## [Rh(H2O)6]³⁺(aq) + C3H4N2(aq) ⇌ [Rh(C3H4N2)(H2O)5]³⁺(aq) + H2O, ligand, in any protonation state: imidazole
r2SCAN-D4/SMD//B3LYP-D4 with no outer waters results
remark: the same calculation in ωB97M-V/SMD missed its lab check; the method's mean absolute error on like measurements is 10.1 log units
log K for binding at 25 °C: 14.0

## the aqueous equilibrium [Rh(H2O)6]³⁺ + SO4²⁻ ⇌ [Rh(SO4)(H2O)5]⁺ + H2O, ligand, in any protonation state: sulfate
ωB97M-V/SMD//B3LYP-D4 with no outer waters results
remark: this method missed its lab check; the method's mean absolute error on like measurements is 9.3 log units
log K for binding at 25 °C: 20.0
standard Gibbs free energy of reaction at 25 °C: -114.4 kJ mol⁻¹

## aqueous equilibrium [Hg(C2O4)(H2O)3] + C2O4²⁻ ⇌ [Hg(C2O4)2(H2O)2]²⁻ + H2O, ligand, in any protonation state: oxalate
DLPNO-CCSD(T)/CBS//B3LYP-D4 plus ωB97M-V/SMD solvation with no outer waters results
remark: the same calculation in ωB97M-V/SMD missed its lab check; the method's mean absolute error on like measurements is 9.5 log units
log K for binding at 25 °C: 10.0

## the aqueous equilibrium [Ce(H2O)8]³⁺ + CH3O3S⁻ ⇌ [Ce(CH3O3S)(H2O)8]²⁺, ligand, in any protonation state: methanesulfonate
LC-ωPBE-D3(BJ)/SMD//B3LYP-D4 with no outer waters results
remark: the same calculation in ωB97M-V/SMD missed its lab check; the method's mean absolute error on like measurements is 10.4 log units
log K for binding at 25 °C: 0.7

## [Ce(H2O)8]³⁺ + C6H6NO6³⁻ ⇌ [Ce(C6H6NO6)(H2O)5] + 3 H2O (aq), ligand, in any protonation state: nitrilotriacetate
PBE0-D3(BJ)/SMD//B3LYP-D4 with 12 explicit outer waters results
remark: the same calculation in ωB97M-V/SMD missed its lab check; the method's mean absolute error on like measurements is 3.3 log units
log K for binding at 25 °C: 16.1

## binding of C3H2O4²⁻ to [Ru(C3H2O4)(H2O)4] in water to give [Ru(C3H2O4)2(H2O)2]²⁻ and 2 H2O, ligand, in any protonation state: malonate
r2SCAN-D4/SMD//B3LYP-D4 with no outer waters results
remark: the same calculation in ωB97M-V/SMD missed its lab check; the method's mean absolute error on like measurements is 10.1 log units
log K for binding at 25 °C: 13.0

## the aqueous equilibrium [CeF2(H2O)7]²⁺ + F⁻ ⇌ [CeF3(H2O)5]⁺ + 2 H2O
r2SCAN-D4/SMD//B3LYP-D4 with no outer waters results
remark: the same calculation in ωB97M-V/SMD missed its lab check; the method's mean absolute error on like measurements is 10.1 log units
log K for binding at 25 °C: 26.0

## aqueous complex formation ([Co(H2O)6]^2+ + C7H4O3^2- = [Co(C7H4O3)(H2O)4] + 2 H2O), ligand, in any protonation state: salicylate
r2SCAN-D4/SMD//B3LYP-D4 with no outer waters results
remark: the same calculation in ωB97M-V/SMD missed its lab check; the method's mean absolute error on like measurements is 10.1 log units
log K for binding at 25 °C: 20.3

## aqueous equilibrium [Pb(SO4)(H2O)3] + SO4²⁻ ⇌ [Pb(SO4)2(H2O)3]²⁻, ligand, in any protonation state: sulfate
ωB97M-V/C-PCM//B3LYP-D4 with no outer waters results
remark: the same calculation in ωB97M-V/SMD missed its lab check
log K for binding at 25 °C: 12.1

## solution equilibrium [In(H2O)6]^3+ + C5H8NO2^- <=> [In(C5H8NO2)(H2O)4]^2+ + 2 H2O with water as the solvent, ligand, in any protonation state: L-prolinate
PBE0-D3(BJ)/SMD//B3LYP-D4 with no outer waters results
remark: the same calculation in ωB97M-V/SMD missed its lab check; the method's mean absolute error on like measurements is 10.0 log units
log K for binding at 25 °C: 20.0

## [Co(C3H4N2)(H2O)5]³⁺(aq) + C3H4N2(aq) ⇌ [Co(C3H4N2)2(H2O)4]³⁺(aq) + H2O, ligand, in any protonation state: imidazole
r2SCAN-D4/SMD//B3LYP-D4 with no outer waters results
remark: the same calculation in ωB97M-V/SMD missed its lab check; the method's mean absolute error on like measurements is 10.1 log units; a species may have a lower form
log K for binding at 25 °C: 10.8

## binding of C2O4²⁻ to [Ce(C2O4)(H2O)7]⁺ in water to give [Ce(C2O4)2(H2O)4]⁻ and 3 H2O, ligand, in any protonation state: oxalate
ωB97M-V/SMD//B3LYP-D4 with 12 explicit outer waters results
remark: this method missed its lab check; the method's mean absolute error on like measurements is 2.5 log units
log K for binding at 25 °C: 3.7
standard Gibbs free energy of reaction at 25 °C: -21.4 kJ mol⁻¹

## reaction [Mn(C3H4N2)(H2O)5]²⁺ + C3H4N2 ⇌ [Mn(C3H4N2)2(H2O)4]²⁺ + H2O in aqueous solution, ligand, in any protonation state: imidazole
LC-ωPBE-D3(BJ)/SMD//B3LYP-D4 with no outer waters results
remark: the same calculation in ωB97M-V/SMD missed its lab check; the method's mean absolute error on like measurements is 10.4 log units
log K for binding at 25 °C: 3.0